Calculated properties

- single Cl atom on bare low-quartz SiO2(0001) whose surface is closed by siloxane bridges: r²SCAN+rVV10 distance to the nearest O atom (at the easiest hop's saddle) 3.10 Å, height above the clean surface's outermost atom (at the easiest hop's saddle) 2.64 Å, Bader charge (at the easiest hop's saddle) -0.02 e, magnitude of its Hirshfeld spin moment (at the easiest hop's saddle) 0.95 μB
- GaAs, Cu–Li complex (Cu_Ga–Li_i), charge -1, atom: Li with 1 Cu at 2.38 Å, 3 Ga at 2.64 Å and 6 As at 2.69 to 2.91 Å, part of the defect: PBEsol ΔSCF on r²SCAN geometries (remark: such values missed their lab check, which had only other elements; one k-point can split like atoms by about 0.3 eV; less sure, as charge may have moved towards the hole) core-level Li 1s binding-energy shift (relative to Li on Ga's site at charge -2) 2.15 eV
- diamond(111), with one H on each top C atom, after replacing 9.1 H per nm² by Cl, A = 0.88 nm² per surface cell: RPBE//r²SCAN+rVV10 (remark: r2SCAN+rVV10 missed its lab check on level shifts) shift of the vacuum level from the unmodified surface (against the potential deep in the slab) 2.18 eV
- zirconium segregated at the Cu(111)∥C-terminated 3C-SiC(-1-1-1) coincidence interface, solute on the most open Cu site, one per 0.72 nm², 13:9 cell match, 13.9° rotation, SiC strain -1.4% and -1.4%: r2SCAN (remark: not checked against measurements; an idealized interface, with no sites tried inside the SiC) segregation energy from a substitutional site in bulk Cu (negative if bound) -0.12 eV
- oxygen vacancy near the a-ZrO2/a-Al2O3 interface, 0.6 Å into the amorphous ZrO2 from interface 1, total charge 0, reaction: the O vacancy + H2 → 2 H on its cations: r²SCAN+rVV10 + transition-state theory with a kT/h prefactor (remark: one path at one site in one model; the H2 is bound to the site; an end point may not be fully relaxed; more than one step, with one saddle converged; not checked against measurements) log10 of the zero-point-corrected reverse rate per second (at 125 °C) -0.8, log10 of the zero-point-corrected reverse rate per second (at 400 °C) 5.0
- Ir(111) (clean surface), C atom (in C14H17Ru; bonded to H, 2 C and Ru; one of 7 alike) of the adsorbed product of the step Ru(EtCp)2 → C14H17Ru* + H* (Ru(EtCp)2 dissociates at a C-H bond of an ethyl's CH3), 0.98 nm⁻² coverage: r²SCAN ΔSCF on r²SCAN+rVV10 geometries (remark: not checked against measurements; the product may have lower forms; a charge-transfer final state, so the main line may lie higher) core-level C 1s binding-energy shift (relative to C bonded to H, 2 C and Ru in gaseous Ru(EtCp)2, the lower in binding energy of 2 such, after adding the adsorbate-free surface's work function) 0.48 eV, initial-state part of the C 1s shift (relative to C bonded to H, 2 C and Ru in gaseous Ru(EtCp)2, the lower in binding energy of 2 such, after adding the adsorbate-free surface's work function) 1.97 eV, final-state (screening) part of the C 1s shift (relative to C bonded to H, 2 C and Ru in gaseous Ru(EtCp)2, the lower in binding energy of 2 such, after adding the adsorbate-free surface's work function) -1.49 eV
- SiO2 on strain-relaxed Si0.25Ge0.75(001), Ge atom (bonded to 2 Si at 2.38 to 2.43 Å and 1 Ge at 2.45 Å; 0.0 Å from the defect's centre; 1.4 Å into the Si0.25Ge0.75 from the interface) at a Ge dangling bond (backed by two Si and one Ge) (charge 0; spin moment 1 μB; 1.4 Å into the Si0.25Ge0.75 from the interface) in a stack: HSE06 (remark: one small model of the interface; the alloy is an ordered stand-in) intrinsic-atomic-orbital (IAO) charge of Ge (ground state) -0.05 e
- bare (010) surface of NiSi (space group Pnma, b < a and b < c), surface Si atom (bonded to 4 Ni and Si, and to Al of the adsorbate; 0.1 Å above the adsorbate-free surface's top heavy atom) beside intact adsorbed AlHMe2, 0.89 nm⁻² coverage: r²SCAN on r²SCAN+rVV10 geometries (remark: the thin slab distorts; the surface is metastable, as it has a lower form; partly dissociated, with a bond stretched by over 18%; at best metastable, as a reacted form is lower) Bader charge of Si (ground state) -0.26 e, Bader charge of Si (with the core hole, counting its charge) -0.91 e
- ZnO, Ag–Li complex (Ag_Zn–Li_Zn), charge 0, spin 1, about Cs symmetry, nucleus: Zn with 4 O at 1.96 to 1.98 Å, 3.28 Å from the atom with the most spin, mean of 2 alike: PBEsol on HSE06 geometries quadrupole coupling eQVzz/h of ⁶⁷Zn 3.98 MHz, net spin on the atom (in its Voronoi cell) 0.013 electrons
- non-crystalline HfO2 layer over a non-crystalline InGaZnO4 underlayer, O atom (bonded to 1 H at 0.97 Å, 1 Zn at 2.04 Å and 2 In at 2.12 to 2.32 Å; bonded to the added H; 5.4 Å into the amorphous InGaZnO4 from the interface) at interstitial H (charge +1; 5.8 Å into the amorphous InGaZnO4 from the interface) in a stack: PBEsol ΔSCF on HSE06 geometries (remark: atoms' shifts narrowly missed their lab check; one small model of the interface) core-level O 1s binding-energy shift (relative to the same atom without the defect) 2.39 eV, initial-state part of the O 1s shift (relative to the same atom without the defect) 1.65 eV, final-state (screening) part of the O 1s shift (relative to the same atom without the defect) 0.74 eV
- Si diffusion along the Σ13 (510)[001] symmetric tilt grain boundary in bcc W: PBEsol (remark: the same calculation in r2SCAN missed its lab check) energy of the substitutional Si above the most stable state of Si there 0.45 eV, energy of the pair of substitutional Si and a vacancy on W sites above the most stable state of Si there 1.55 eV, energy of the Si interstitial or interstitialcy above the most stable state of Si there 0.00 eV
- monoclinic HfO2(-111) hydroxylated to 2.3 terminal OH/nm² and 2.3 bridging OH/nm², reaction O-H* + ZrI4 → O-ZrI3* + HI (first ligand exchange), lateral cell size 1.31 nm²: RPBE//r²SCAN+rVV10 (remark: not checked against measurements; other bonds change too) reaction energy (from the separated reactants to the separated products) 0.19 eV, reaction energy (from the separated reactants to the adsorbed products, before desorption) 0.23 eV, desorption energy of the gaseous product -0.04 eV